Calculations on Nb5AlC2 (space group P-6m2) (on the lattice of Zr5AlC2) with DFT (PBEsol) yield a density of states within about 0.2 eV of the Fermi energy of 0.857 states/eV per atom.

Calculations on AlTa2W5 (space group Pm) with DFT (PBEsol) yield a density of states within about 0.2 eV of the Fermi energy of 0.650 states/eV per atom.

With LDA+SOC, we obtain for SiTe2 (space group P63/mmc) (remark: doubtful) a density of states within about 0.2 eV of the Fermi energy of 0.549 states/eV per atom.

Calculations on La2Ni4AuSi3 (space group P-4m2) with r2SCAN meta-GGA yield a density of states within about 0.2 eV of the Fermi energy of 0.646 states/eV per atom.

Calculations on ScPd2 (space group Fd-3m) with TPSS yield a density of states within about 0.2 eV of the Fermi energy of 0.719 states/eV per atom.

With optB88-vdW, we obtain for Mg2In3 (space group R-3m) (-4.5% biaxial strain in the (11-20) plane) a density of states within about 0.2 eV of the Fermi energy of 0.354 states/eV per atom.

Calculations on Mo4Ru5Al (space group P4/mmm) (+0.75% shear strain between [100] and [001]) with DFT (PBEsol) yield a density of states within about 0.2 eV of the Fermi energy of 0.947 states/eV per atom, a strain energy per atom of 0.385 meV per atom and a stress in shear of 1.183 GPa.

Calculations on CrReO6 (space group P4/mmm) (on the lattice of CrMoO6) with DFT (PBEsol) yield a density of states within about 0.2 eV of the Fermi energy of 0.295 states/eV per atom.

With optB88-vdW, we obtain for Y3C (space group R-3m) (at 1 GPa) a density of states within about 0.2 eV of the Fermi energy of 1.085 states/eV per atom and a mean carrier speed at the Fermi energy of 1.912 10⁵ m/s.

With GFN1-xTB (tight binding), we obtain for anti-CdI2-type Ti2O (space group P-3m1) (+6.75% shear strain between [0001] and [1-100]) a density of states within about 0.2 eV of the Fermi energy of 2.275 states/eV per atom, a mean carrier speed at the Fermi energy of 0.782 10⁵ m/s, a strain energy per atom of 13.35 meV per atom and a stress in shear of 5.033 GPa.

Calculations on Bi3Se4 (space group R-3m) (-3% biaxial strain in the (0001) plane) with TPSS yield a density of states within about 0.2 eV of the Fermi energy of 0.411 states/eV per atom.

With r2SCAN meta-GGA, we obtain for Nb2TaV2Al (space group C2/m) (+3% shear strain between [001] and [010]) a density of states within about 0.2 eV of the Fermi energy of 0.921 states/eV per atom, a strain energy per atom of 3.207 meV per atom and a stress in shear of 2.126 GPa.

With DFT-LDA, we obtain for V6Zn2N (space group P4/mmm) a density of states within about 0.2 eV of the Fermi energy of 0.901 states/eV per atom.

With HSE06 hybrid DFT, we obtain for MgY3Rh3Zn2 (space group Amm2) a density of states within about 0.2 eV of the Fermi energy of 0.409 states/eV per atom.

Calculations on Al3NiCu2 (space group P4mm) with r2SCAN-L yield a density of states within about 0.2 eV of the Fermi energy of 0.183 states/eV per atom.

With HSE06 hybrid DFT, we obtain for Pd3In (space group Pm-3m) (+0.8% uniaxial strain along [111]) a density of states within about 0.2 eV of the Fermi energy of 0.417 states/eV per atom and a mean carrier speed at the Fermi energy of 6.489 10⁵ m/s.

With LAK, we obtain for MgHfCo2 (space group Fm-3m) a density of states within about 0.2 eV of the Fermi energy of 0.131 states/eV per atom.

With optPBE-vdW, we obtain for Ba2Mn2Rh2As3P (space group C2) (at 4.5 GPa) a density of states within about 0.2 eV of the Fermi energy of 0.549 states/eV per atom.

Calculations on YCu3B2 (space group P6/mmm) with v2-sregTM yield a density of states within about 0.2 eV of the Fermi energy of 0.526 states/eV per atom.

With DFT-LDA, we obtain for Zr5Mn4Ru (space group P4/mmm) (on the lattice of Nb5Mn4Ru) (remark: doubtful) a density of states within about 0.2 eV of the Fermi energy of 0.988 states/eV per atom.

With DFT (PBEsol), we obtain for Cd2LaNi (space group Cmcm) (-0.75% uniaxial strain along [010]) a density of states within about 0.2 eV of the Fermi energy of 0.488 states/eV per atom, a strain energy per atom of 0.461 meV per atom and a uniaxial normal stress (compression negative) of -0.788 GPa.

Calculations on NiTi austenite with TPSS yield a density of states within about 0.2 eV of the Fermi energy of 1.380 states/eV per atom and a mean carrier speed at the Fermi energy of 3.431 10⁵ m/s.

Calculations on Fe5CoSi2 (space group P-4m2) with r2SCAN meta-GGA yield a density of states within about 0.2 eV of the Fermi energy of 0.575 states/eV per atom, a degree of spin polarisation around E_F of -27.94 % and a largest on-site spin moment of 2.693 Bohr magnetons.

Calculations on Nb3MoRu2 (space group P4/mmm) (-1.5% uniaxial strain along [001]) with r2SCAN meta-GGA (remark: doubtful: the k-mesh, or the interpolation on it, may be too coarse) yield a density of states within about 0.2 eV of the Fermi energy of 0.718 states/eV per atom.

With WC, we obtain for CrMoCN (space group P3m1) (-1% biaxial strain in the (0001) plane) a density of states within about 0.2 eV of the Fermi energy of 0.474 states/eV per atom and a mean carrier speed at the Fermi energy of 4.296 10⁵ m/s.

Calculations on Ag5Pd3Al (space group Imm2) with MS2 yield a density of states within about 0.2 eV of the Fermi energy of 0.297 states/eV per atom.

Calculations on MnPd2Co (space group I4/mmm) with r2SCAN meta-GGA yield a density of states within about 0.2 eV of the Fermi energy of 0.544 states/eV per atom, a mean carrier speed at the Fermi energy of 4.396 10⁵ m/s, a degree of spin polarisation around E_F of -52.82 % and a largest on-site spin moment of 3.915 Bohr magnetons.

Calculations on Ti3Mo4 (space group I4/mmm) (on the lattice of V3Mo4) with r2SCAN-L yield a density of states within about 0.2 eV of the Fermi energy of 1.275 states/eV per atom.

With r2SCAN meta-GGA, we obtain for 3R-CaSi2 a density of states within about 0.2 eV of the Fermi energy of 0.237 states/eV per atom, a mean carrier speed at the Fermi energy of 3.908 10⁵ m/s, a Voigt–Reuss–Hill shear modulus of 51.57 GPa, a VRH Young's modulus of 123.0 GPa, a C11 of 142.9 GPa and a C12 of 38.23 GPa.

Calculations on Ta2Ir (space group I4/mmm) (+2% uniaxial strain along [001], other dimensions held) with HSE06 hybrid DFT yield a density of states within about 0.2 eV of the Fermi energy of 0.758 states/eV per atom and a mean carrier speed at the Fermi energy of 4.771 10⁵ m/s.

With DFT (PBEsol), we obtain for ordered In2Ga0.5Al0.5Pd (space group P-6m2) a density of states within about 0.2 eV of the Fermi energy of 0.381 states/eV per atom.

With DFT (PBEsol), we obtain for WFeNi6 (space group P4/mmm) (at 10 GPa) a density of states within about 0.2 eV of the Fermi energy of 1.180 states/eV per atom, a degree of spin polarisation around E_F of -42.22 %, a largest on-site spin moment of 2.883 Bohr magnetons, a magnetocrystalline anisotropy energy (MAE, easy axis positive) of 0.060 meV per atom, a uniaxial magnetocrystalline anisotropy constant K_u (positive for easy axis) of 0.904 MJ/m³ and a local orbital moment on the most magnetic species of 0.068 Bohr magnetons.